Crystal, Symmetry, Case, Functional, Remark, Result
monoclinic HfO2, P21/c, "Lu on Hf's site next to a vacancy of O, in its lowest form at each charge", hybrid DFT (HSE06), the supercell may bias an open shell's anisotropy; not checked against measurements, "lowest principal value of the force dipole tensor at defect charge q = 0 (positive when it dilates the crystal) 2.2 eV; middle principal value of the elastic dipole tensor Pij at q = 0 (positive = expands the crystal) 2.4 eV; highest principal component of the elastic dipole tensor, P_max (charge state 0, positive for expansion of the host) 5.6 eV"
H diffusion along the Σ3 (112)[1-10] symmetric tilt grain boundary in bcc Nb, -, -, RPBE, the same calculation in r2SCAN missed its lab check, barrier to interstitial diffusion of H along [1-10] 0.16 eV; barrier to interstitial diffusion of H along [11-1] 0.18 eV
gas-phase abstraction Cu(P(CH3)3)(acac) + OH → Cu(P(CH2)(CH3)2)(acac) + H2O, -, acac: acetylacetonate, ωB97X-D3(BJ), -, S(TS) − S(separated reactants) at 298 K and 1 bar on the doublet spin surface -150.7 J/(mol K); zero-point energy of the doublet transition state relative to the separated reactants 5.2 kJ/mol
"Si3Ge:In (P-4m2, [In] = 3.8×10²⁰ cm⁻³, 3.12% of Ge sites)", -, "ordered alloy, neutral dopants in a periodic supercell, undoped r2SCAN lattice parameters, without SOC", DFT (r2SCAN), the same calculation in HSE06 missed its lab check, "computed carrier-induced bandgap shift at matched hole density (undoped host, uniform neutralising background) 0.008 eV; hole optical mass in the jellium-doped pure host at equal carrier density 0.324 m0; unscreened plasma frequency ħω_p (undoped host, same hole density, compensating jellium) 1.27 eV"
zircon-type HfSiO4, -, "silicon-on-hafnium antisite defect neighboring an yttrium substitutional on hafnium, charge -2, spin 1/2, about C1 symmetry, nucleus: Si with 3 O at 1.70 to 1.75 Å, part of the defect and with the most spin", r2SCAN on HSE06 geometries, -, Voronoi atomic spin population ρ 0.633 electrons
aqueous cleavage of the Ge-O bond of Ge(GeH3)3-OGeH3 (a cluster model of germanium's native oxide) by acid hydrolysis with H3O⁺, -, "associative attack at 1 molar etchant, with 3 more water molecules included explicitly", ωB97M-V/SMD//B3LYP-D4, "this method missed its lab check; the change with temperature is unreliable; rough, as its top isn't a saddle", activation free energy at 80 °C (largest rise from the reactants or any earlier minimum) 39.6 kJ/mol; decadic logarithm of the Eyring–Polanyi rate per bond in s⁻¹ at 80 °C with etchant at 1 mol dm⁻³ 7.0; activation free energy at 160 °C (largest rise from the reactants or any earlier minimum) 54.1 kJ/mol; decadic logarithm of the Eyring–Polanyi rate per bond in s⁻¹ at 160 °C with etchant at 1 mol dm⁻³ 6.4
clean AlN(11-20) surface, -, "reaction N2H4(g) → N2H3* + H* (dissociative adsorption; N2H3 goes to the Al atom and H to the N atom) at two bonded surface atoms (bare Al and bare N), A_cell = 1.07 nm²", HSE06-D3(BJ)//r2SCAN+rVV10, r2SCAN+rVV10 missed its lab check on barriers, activation energy Ea measured from the adsorbed state 1.75 eV; saddle-point energy relative to the reactant asymptote -0.74 eV; activation energy of the backward reaction 1.28 eV
first transition state in the aqueous cleavage of the Si-O bond of Si(OH)2-O in the ring Si(OH)2O(SiH2O)4 (a cluster model of SiO2) by H3PO4 with H3O⁺, -, "3 further explicit waters, etchant at 1 mol/L, its parts already together, associative path; at this point: Si-O forms", ωB97M-V/SMD//B3LYP-D4, -, "Si–O(leaving group) Wiberg bond index 0.63; IAO net charge q(Si) of the central atom 1.90 e; partial charge on the leaving oxygen from intrinsic atomic orbital analysis -1.01 e; WBI(Si–O, forming) 0.20"
"Si(110), with one H on each top Si atom", -, "etch step (*Si)(*SiH)2SiH + NF2(g) → (*Si)(*SiH)2Si• + NHF2(g) (NF2• taking H), 1.25 nm² cell", rev-vdW-DF2//r2SCAN+rVV10, r2SCAN+rVV10 missed its lab check on barriers; semilocal DFT tends to lower or remove radicals' barriers, "Ea (from the adsorbed state) 0.25 eV; saddle-point energy relative to the separated-reactant asymptote 0.14 eV; backward barrier from the surface-bound products 0.25 eV; effective barrier (largest energy rise from an earlier to a later state along the pathway, including desorption) 0.25 eV"
isolated Ir adatom at the A step of stepped Re(0001) (square microfacet), -, -, transition-state theory on RPBE with r2SCAN+rVV10's prefactor, the same calculation in r2SCAN+rVV10 missed its lab check on barriers, hop frequency per pathway along the bottom of the step at 25 °C 2.2e-10 s⁻¹; hop frequency per pathway along the bottom of the step at 100 °C 6.5e-06 s⁻¹; hop frequency per pathway along the bottom of the step at 250 °C 0.81 s⁻¹; hop frequency per pathway along the bottom of the step at 400 °C 540 s⁻¹
the gas-phase protolysis NiCl2 + CH3C(O)OH → Ni(CH3C(O)O)Cl + HCl, -, -, transition-state theory with Eckart tunneling on PW6B95-D3(BJ)//ωB97X-D3(BJ), "the same calculation in ωB97M-V missed its lab check on rates; overstated, as the saddle lies below the reactants", common logarithm of the high-pressure limiting rate coefficient in cm³ molecule⁻¹ s⁻¹ at 100 °C -9.9; common logarithm of the high-pressure limiting rate coefficient in cm³ molecule⁻¹ s⁻¹ at 200 °C -10.5; common logarithm of the high-pressure limiting rate coefficient in cm³ molecule⁻¹ s⁻¹ at 300 °C -10.9; common logarithm of the high-pressure limiting rate coefficient in cm³ molecule⁻¹ s⁻¹ at 400 °C -11.2
[Sc(C4H3O6)(H2O)4] dissolved in water, -, "distorted capped trigonal prismatic, singlet, ligand bound by 1 alcohol O and 2 carboxyl O, protonated at alcohol O; ligand, in any protonation state: L-tartrate", B3LYP-D4/C-PCM with no outer waters, -, Sc–O bond length to the ligand's alcohol group 2.000 angstrom; shortest Sc–O bond distance to the ligand's carboxyl O 2.122 angstrom; maximum Sc–O(carboxyl) bond distance 2.164 angstrom; shortest scandium–water bond length 2.232 angstrom; longest Sc–OH2 bond length 2.294 angstrom
a-Ga2O3, -, "Ga atom (bonded to 4 O; to 5 O without the defect; 2.08 Å from the defect) at an O vacancy (charge +2; the missing O was bonded to 4 Ga; nearest metals Ga at 2.1 Å, Ga at 2.1 Å, Ga at 2.3 Å, Ga at 2.4 Å and Ga at 3.1 Å)", DFT (r2SCAN), "not checked against measurements; a learned potential made the glass; without the cell's charged background, about 0.2 eV higher per unit of positive charge; with the core hole its sign may differ", "Ga 1s BE shift (initial state only) vs. mean Ga BE of the defect-free film 0.51 eV; Ga 1s binding energy shift without final-state effects, relative to the same atom in the absence of the defect 0.68 eV"
A-La2O3, -, "yttrium substitutional on lanthanum neighboring an yttrium substitutional on lanthanum, charge -1, spin 1/2, about C1 symmetry, nucleus: La with 7 O at 2.31 to 2.74 Å, 3.97 Å from the atom with the most spin", hybrid DFT (HSE06), the defect's images may have set the spin's place; the isotropic part lacks core polarization, smallest-magnitude principal value of the ¹³⁹La hyperfine tensor 14.9 MHz; middle eigenvalue of the ¹³⁹La hyperfine interaction tensor (ordered by absolute value) 15.1 MHz; ¹³⁹La A-tensor principal component (largest in magnitude) 16.1 MHz
polar orthorhombic (Pca21) ZrO2 with Ba on 6.25% of the cation sites and Ta on 12.5% of the cation sites, -, "fully relaxed, single Zr26Ta4Ba2O64 SQS", DFT (r2SCAN), not checked against measurements, arithmetic mean of the Voigt and Reuss bulk moduli 151 GPa; shear modulus (Voigt–Reuss–Hill average) 88 GPa
the gas-phase addition MoO2(acac)2 + NH3 → Mo(NH2O)(acac)2(OH), -, acac: acetylacetonate, ωB97M-V on a saddle from the learned potential OrbMol-v2, not checked against measurements; DFT didn't confirm this saddle, saddle-point electronic energy relative to the reactant asymptote on the singlet PES (step 2 of 2) 244.6 kJ/mol